Calculations on the bound I–vacancy pair, with the vacancy on the Ta site, in TaN (space group P-6m2) (I coordinated by 6 N and 8 Ta) with r2SCAN+rVV10 on rescaled r2SCAN geometries (remark: not checked against measurements; the small cell strains the interstitial, raising its energy) yield a vacancy trapping energy of interstitial iodine neglecting zero-point energy (positive when trapping is favorable) of 10.78 eV and an energy released when the vacancy captures an interstitial I atom (positive if exothermic, with r²SCAN zero-point correction) of 10.80 eV.
Calculations on the bound I–vacancy pair, with the vacancy on the Al site, in AlTiN2 (space group I41/amd) (I next to 6 N and 1 Ti, one Ti atom moved from its own site to a site of Al) with PBEsol on rescaled r2SCAN geometries (remark: not checked against measurements; the small cell strains the interstitial, raising its energy; the lone vacancy reconstructs, with one Ti atom moved from its own site to a site of Al) yield a vacancy trapping energy of interstitial iodine neglecting zero-point energy (positive when trapping is favorable) of 4.59 eV and an energy released when the vacancy captures an interstitial I atom (positive if exothermic, with r²SCAN zero-point correction) of 4.60 eV.
Calculations on I trapped at a vacancy of Al in PtAl2 (space group Fm-3m) (I next to 4 Pt and 6 Al) with r2SCAN+rVV10 on rescaled r2SCAN geometries (remark: not checked against measurements; the lowest interstitial has a host atom off its site, which may take a high barrier to reach; in the undisturbed crystal it would dissolve less, bind to vacancies much more strongly and perhaps move faster) yield a vacancy trapping energy of interstitial iodine neglecting zero-point energy (positive when trapping is favorable) of 1.64 eV and an energy released when the vacancy captures an interstitial I atom (positive if exothermic, with r²SCAN zero-point correction) of 1.63 eV.
With DFT-r2SCAN, we obtain for the bound I–vacancy pair, with the vacancy on the Si site, in TiSi2 (space group Cmcm) (symmetry-distinct Si site of lowest energy, 4 I–Ti and 8 I–Si contacts) (remark: not checked against measurements; the lowest interstitial has a host atom off its site, which may take a high barrier to reach; the small cell strains the interstitial, raising its energy; includes the vacancy's move to another kind of site) a vacancy trapping energy of interstitial iodine neglecting zero-point energy (positive when trapping is favorable) of 5.19 eV and an interstitial I–vacancy binding energy including zero-point energy (positive = attractive) of 5.19 eV.